First-principles data

At the scalar-relativistic MP2 level, an isolated neutral N–Fe atom pair (lowest state found, head-on (180° c.m. scattering), c.m. energies) (remark: not checked against measurements) shows a distance of closest approach r_0 at E = 30 eV of 0.883 Å, a distance of closest approach r_0 at E = 100 eV of 0.699 Å, a distance of closest approach r_0 at E = 300 eV of 0.536 Å, a distance of closest approach r_0 at E = 1000 eV of 0.356 Å and a distance of closest approach r_0 at E = 3000 eV of 0.2211 Å.
According to scalar-relativistic LDA, an isolated neutral Nb–Cd atom pair (lowest state found, head-on (180° c.m. scattering), c.m. energies) (remark: not checked against measurements) has a distance of closest approach r_0 at E = 1000 eV of 0.693 Å and a distance of closest approach r_0 at E = 3000 eV of 0.4904 Å.
At the scalar-relativistic LDA level, an isolated pair of neutral Fe and Bi atoms (lowest electronic state found, head-on collision, by centre-of-mass energy) (remark: not checked against measurements; lacks spin-orbit coupling, which matters here) shows a distance of closest approach r_0 at E = 1 eV of 1.853 Å, a distance of closest approach r_0 at E = 3 eV of 1.775 Å, a distance of closest approach r_0 at E = 10 eV of 1.620 Å, a distance of closest approach r_0 at E = 30 eV of 1.412 Å and a distance of closest approach r_0 at E = 100 eV of 1.147 Å.
According to scalar-relativistic PBE0, an isolated pair of neutral Li and Pb atoms (lowest electronic state found, head-on collision, by centre-of-mass energy) (remark: not checked against measurements) has a distance of closest approach r_0 at E = 300 eV of 0.566 Å, a distance of closest approach r_0 at E = 1000 eV of 0.3669 Å and a distance of closest approach r_0 at E = 3000 eV of 0.2284 Å.
According to scalar-relativistic MP2, an isolated neutral C–Mo atom pair (lowest state found, head-on (180° c.m. scattering), c.m. energies) (remark: not checked against measurements) has a distance of closest approach r_0 at E = 1 eV of 1.279 Å, a distance of closest approach r_0 at E = 3 eV of 1.240 Å, a distance of closest approach r_0 at E = 10 eV of 1.146 Å, a distance of closest approach r_0 at E = 30 eV of 1.005 Å, a distance of closest approach r_0 at E = 100 eV of 0.808 Å and a distance of closest approach r_0 at E = 300 eV of 0.606 Å.
According to scalar-relativistic r2SCAN, an isolated pair of neutral Ca and Sr atoms (lowest electronic state found, head-on collision, by centre-of-mass energy) (remark: not checked against measurements) has a distance of closest approach r_0 at E = 1 eV of 2.771 Å, a distance of closest approach r_0 at E = 3 eV of 2.207 Å, a distance of closest approach r_0 at E = 10 eV of 1.780 Å, a distance of closest approach r_0 at E = 30 eV of 1.437 Å, a distance of closest approach r_0 at E = 100 eV of 1.091 Å and a distance of closest approach r_0 at E = 300 eV of 0.817 Å.
According to scalar-relativistic PBE0, an isolated pair of neutral Ca and Rb atoms (lowest electronic state found, head-on collision, by centre-of-mass energy) (remark: not checked against measurements) has a distance of closest approach r_0 at E = 1 eV of 2.900 Å, a distance of closest approach r_0 at E = 3 eV of 2.302 Å, a distance of closest approach r_0 at E = 10 eV of 1.817 Å, a distance of closest approach r_0 at E = 30 eV of 1.454 Å, a distance of closest approach r_0 at E = 100 eV of 1.096 Å and a distance of closest approach r_0 at E = 300 eV of 0.815 Å.
According to scalar-relativistic ωB97M-V, an isolated neutral P–Re atom pair (lowest state found, head-on (180° c.m. scattering), c.m. energies) (remark: not checked against measurements; lacks spin-orbit coupling, which matters here) has a distance of closest approach r_0 at E = 1 eV of 1.672 Å, a distance of closest approach r_0 at E = 3 eV of 1.616 Å, a distance of closest approach r_0 at E = 10 eV of 1.486 Å, a distance of closest approach r_0 at E = 30 eV of 1.301 Å, a distance of closest approach r_0 at E = 100 eV of 1.041 Å and a distance of closest approach r_0 at E = 300 eV of 0.810 Å.